[HSE06 (relaxed in HSE06)] interstitial H in amorphous Ga-Zn oxide (Ga:Zn = 5:1), 174-atom sample no. 4 (remark: a learned potential made the glass; not checked against measurements; the RPA puts such levels lower in energy): thermodynamic transition level (+1/-1) below E_C (most favorable site per charge state, only hydride configurations at q = -1) = -0.33 eV, CTL (+1/-1) depth from the CBM, most stable site at each charge = -0.30 eV
[DFT-r2SCAN] oxygen interstitial (O_i) in amorphous Ga-Zn oxide with Ga:Zn = 2:1, at a site where it rests at charge 0 as a peroxide ion, with O bonded to Ga at 1.86 Å, Ga at 1.92 Å, and O bonded to Ga at 2.04 Å, Zn at 2.11 Å (remark: a learned potential made the glass; not checked against measurements, and a related check on crystals missed; a single hole may be bound too weakly; one site in one model; a lower form of another sort isn't counted; the holes would rather be in the valence band): trap depth E_c − E_t (−/2−) = 1.63 eV, trap level E_t − E_v (−/2−) = -0.08 eV
[DFT-HSE06] interstitial O₂ in a-InGaZnO₄ (cooling rate 3 K/ps), at a site beside a void where it rests at charge 0 as a triplet O2 molecule, with O bonded to Zn at 2.25 Å, and O bonded to In at 2.52 Å (remark: a learned potential made the glass; not checked against measurements, and a related check on crystals missed; one site in one model): trap depth E_c − E_t (0/2−) = 0.72 eV, trap depth E_c − E_t (0/−) = 0.98 eV, trap depth E_c − E_t (−/2−) = 0.45 eV
[DFT-r2SCAN] an interstitial O2 molecule in amorphous In-Ga-Zn oxide (In:Ga:Zn = 1:2:1), at a site beside a void where it rests at charge 0 as a triplet O2 molecule, with O bonded to no metal, and O bonded to no metal (remark: a learned potential made the glass; not checked against measurements, and a related check on crystals missed; one site in one model; includes a lasting rearrangement of the glass): trap depth E_c − E_t (0/2−) = 0.71 eV, trap depth E_c − E_t (−/2−) = 0.87 eV
[DFT-HSE06] F on O's site in amorphous In-Ga-Zn oxide (In:Ga:Zn = 2:1:1), at an O site originally bonded to Zn at 1.99 Å, Zn at 2.02 Å, In at 2.15 Å, In at 2.17 Å (remark: a learned potential made the glass; not checked against measurements; one site in one model; includes a lasting rearrangement of the glass): trap depth E_c − E_t (+/−) = -0.24 eV
[HISS] fluorine substituting for oxygen in amorphous indium gallium zinc oxide (In:Ga:Zn = 3:1:1), at an O site originally bonded to Ga at 1.83 Å, In at 2.07 Å, In at 2.20 Å (remark: a learned potential made the glass; not checked against measurements; one site in one model; includes a lasting rearrangement of the glass): trap depth E_c − E_t (+/−) = -0.92 eV
[HSE06 (relaxed in HSE06)] N_O defect in a-In-Ga-O (In/Ga = 3/1), at an O site originally bonded to Ga at 1.82 Å, In at 2.23 Å, In at 2.24 Å (remark: a learned potential made the glass; not checked against measurements, and a related check on crystals missed; the RPA puts such levels lower in energy; one site in one model): trap depth E_c − E_t (+/−) = 0.51 eV
[HSE06 (relaxed in HSE06)] N on O's site in amorphous In-Ga-Zn oxide (In:Ga:Zn = 1:3:2), at an O site originally bonded to Ga at 1.82 Å, Ga at 1.88 Å, Zn at 1.94 Å (remark: a learned potential made the glass; not checked against measurements, and a related check on crystals missed; the RPA puts such levels lower in energy; one site in one model): trap depth E_c − E_t (+/−) = 1.21 eV
[HISS] nitrogen substituting for oxygen in amorphous indium gallium zinc oxide (In:Ga:Zn = 3:2:1), at an O site originally bonded to Ga at 1.85 Å, Ga at 1.97 Å, In at 2.25 Å, In at 2.63 Å (remark: a learned potential made the glass; not checked against measurements, and a related check on crystals missed; one site in one model; includes a lasting rearrangement of the glass): trap depth E_c − E_t (+/−) = 1.67 eV, trap level E_t − E_v (+/−) = 1.77 eV
[HSE06 (relaxed in HSE06)] fluorine substituting for oxygen in amorphous indium gallium zinc oxide (In:Ga:Zn = 3:1:2), at an O site originally bonded to In at 2.03 Å, In at 2.05 Å, In at 2.08 Å (remark: a learned potential made the glass; not checked against measurements; one site in one model): trap depth E_c − E_t (+/−) = -0.83 eV
[DFT-r2SCAN] interstitial hydrogen in amorphous indium gallium zinc oxide (In:Ga:Zn = 1:1:4), 156-atom sample no. 1 (remark: a learned potential made the glass; not checked against measurements; the RPA puts such levels lower in energy; the trap may ionise in a larger cell): CTL (+1/-1) depth from the CBM, most stable site at each charge = -0.66 eV
[DFT-HSE06] interstitial oxygen in amorphous indium gallium zinc oxide (In:Ga:Zn = 1:3:6), at a site where it rests at charge 0 as a peroxide ion, with O bonded to Ga at 1.92 Å, Zn at 2.13 Å, Zn at 2.19 Å, and O bonded to Zn at 2.08 Å, Ga at 2.08 Å (remark: a learned potential made the glass; not checked against measurements, and a related check on crystals missed; the RPA puts such levels lower in energy; one site in one model; includes a lasting rearrangement of the glass): trap depth E_c − E_t (0/2−) = 1.32 eV
[DFT-r2SCAN] chlorine substituting for oxygen in amorphous indium gallium zinc oxide (In:Ga:Zn = 5:1:6), at an O site originally bonded to Ga at 1.87 Å, Zn at 2.02 Å, Zn at 2.10 Å, Zn at 2.14 Å (remark: a learned potential made the glass; not checked against measurements; one site in one model; may include the glass's own relaxation; in a larger cell the conduction band may take its electrons): trap depth E_c − E_t (+/−) = -0.94 eV
[DFT-r2SCAN] peroxide O-O dimer (self-trapped holes, defect charge +2) in amorphous Ga-Zn-O (1:5 Ga:Zn), on atoms within a few Å of an O site at the top of the valence band, originally bonded to Zn at 1.91 Å, Zn at 1.92 Å, Zn at 2.06 Å, Zn at 2.08 Å (remark: a learned potential made the glass; not checked against measurements, and a related check on crystals missed; one site in one model; the holes would rather be in the valence band): trap depth E_c − E_t (2+/0) = 1.85 eV, trap level E_t − E_v (2+/0) = -0.55 eV
[DFT-r2SCAN] nitrogen substituting for oxygen in amorphous indium gallium zinc oxide (In:Ga:Zn = 5:1:3), at an O site originally bonded to Ga at 1.88 Å, In at 2.16 Å, In at 2.18 Å, In at 2.23 Å (remark: a learned potential made the glass; not checked against measurements, and a related check on crystals missed; the RPA puts such levels lower in energy; one site in one model): trap depth E_c − E_t (+/−) = 0.33 eV
[HSE06 (relaxed in HSE06)] interstitial O₂ in a-InGaZnO with In:Ga:Zn = 2:1:2, at a site beside a void where it rests at charge 0 as a triplet O2 molecule, with O bonded to Zn at 2.45 Å, and O bonded to no metal (remark: a learned potential made the glass; not checked against measurements, and a related check on crystals missed; one site in one model; includes a lasting rearrangement of the glass): trap depth E_c − E_t (0/2−) = 0.48 eV, trap depth E_c − E_t (0/−) = 0.69 eV
[DFT-r2SCAN] fluorine substituting for oxygen in amorphous indium gallium zinc oxide (In:Ga:Zn = 2:1:3), mean over sites (remark: a learned potential made the glass; not checked against measurements; some of its traps are shallow in r2SCAN, and may ionise in a larger cell): trap depth E_c − E_t (+/−) = -1.14 eV
[HSE06 (relaxed in HSE06)] oxygen interstitial (O_i) in amorphous In-Ga oxide with In:Ga = 1:5, at a site where it rests at charge 0 as a peroxide ion, with O bonded to Ga at 1.94 Å, Ga at 1.95 Å, and O bonded to Ga at 1.94 Å (remark: a learned potential made the glass; not checked against measurements, and a related check on crystals missed; the RPA puts such levels lower in energy; one site in one model; includes a lasting rearrangement of the glass): trap depth E_c − E_t (0/2−) = 1.28 eV
[HSE06 (relaxed in HSE06)] F_O defect in a-In-Zn-O (In/Zn = 1/5), at an O site originally bonded to Zn at 1.94 Å, In at 2.09 Å, In at 2.25 Å (remark: a learned potential made the glass; not checked against measurements; one site in one model; may include the glass's own relaxation; includes a lasting rearrangement of the glass): trap depth E_c − E_t (+/−) = -1.15 eV
[HSE06 (relaxed in HSE06)] N_O defect in a-In-Zn-O (In/Zn = 5/1), at an O site originally bonded to Zn at 2.07 Å, In at 2.16 Å, In at 2.19 Å, In at 2.33 Å (remark: a learned potential made the glass; not checked against measurements, and a related check on crystals missed; one site in one model): trap depth E_c − E_t (0/−) = 0.86 eV, acceptor ionization energy (0/−) = 1.14 eV
[DFT-HSE06] O-vacancy defect in amorphous In₂O₃, 180-atom sample no. 4 (remark: a learned potential made the glass; not checked against measurements; the RPA puts such levels lower in energy; corrected for the glass's own relaxation): CTL (+2/0) depth from the CBM, most stable site at each charge = -0.73 eV
[DFT-r2SCAN] N_O defect in a-In-Ga-O (In/Ga = 2/1), at an O site originally bonded to Ga at 1.87 Å, Ga at 1.92 Å, In at 2.24 Å (remark: a learned potential made the glass; not checked against measurements, and a related check on crystals missed; the RPA puts such levels lower in energy; one site in one model; may include the glass's own relaxation): trap depth E_c − E_t (+/−) = 0.09 eV
[HSE06 (relaxed in HSE06)] oxygen interstitial (O_i) in amorphous In-Zn oxide with In:Zn = 1:3, at a site where it rests at charge 0 as a peroxide ion, with O bonded to Zn at 2.07 Å, In at 2.28 Å, In at 2.41 Å, and O bonded to Zn at 2.05 Å, Zn at 2.10 Å, In at 2.22 Å (remark: a learned potential made the glass; not checked against measurements, and a related check on crystals missed; one site in one model; includes a lasting rearrangement of the glass): trap depth E_c − E_t (0/−) = 0.60 eV, trap level E_t − E_v (0/2−) = 1.32 eV, acceptor ionization energy (0/−) = 1.42 eV
[DFT-r2SCAN] oxygen interstitial (O_i) in amorphous In-Ga oxide with In:Ga = 1:1, at a site where it rests at charge 0 as a peroxide ion, with O bonded to Ga at 1.93 Å, Ga at 1.94 Å, and O bonded to Ga at 1.98 Å, In at 2.15 Å (remark: a learned potential made the glass; not checked against measurements, and a related check on crystals missed; the RPA puts such levels lower in energy; one site in one model; includes a lasting rearrangement of the glass): trap depth E_c − E_t (0/2−) = 1.20 eV